Computed values

DFT-HSE06 gives a S–O defect pair (S_Ge–Oᵢ) in diamond-cubic germanium (ground-state structure at each charge state q) an ε(+1/0) − E_VBM at ΔV/V = -1.5% (hydrostatic) of 0.426 eV, an ε(+1/0) − E_VBM at ΔV/V = +1.5% (hydrostatic) of 0.461 eV, an Ev-referenced +1/0 charge-state transition energy at -2% biaxial strain in the (001) plane, most favourable orientation of 0.298 eV, an Ev-referenced +1/0 charge-state transition energy at +2% biaxial strain in the (001) plane, most favourable orientation of 0.295 eV, an ε(+1/0) − E_VBM for the lowest-energy orientation under [110] uniaxial stress at -1% strain of 0.357 eV and an ε(+1/0) − E_VBM for the lowest-energy orientation under [110] uniaxial stress at +1% strain of 0.402 eV.

DFT-HSE06 predicts that a Hf–vacancy defect pair (HfAl–VAl) in θ-aluminum oxide (ground-state structure at each charge state q) (remark: the spin is unsure; the supercell may bias an open shell's anisotropy; its two charges lie on unlike sites or axes; not checked against measurements) has an ε(0/-1) − E_VBM at ΔV/V = -1.5% (hydrostatic) of 1.312 eV, an ε(0/-1) − E_VBM at ΔV/V = +1.5% (hydrostatic) of 1.273 eV, a defect level E(0/-1) − Ev, (001) biaxial strain of -2% of 1.011 eV, a defect level E(0/-1) − Ev, (001) biaxial strain of +2% of 1.631 eV, a CTL (0/-1) referenced to the valence band edge at -1% strain, uniaxial loading along [100] of 1.184 eV and a CTL (0/-1) referenced to the valence band edge at +1% strain, uniaxial loading along [100] of 1.404 eV.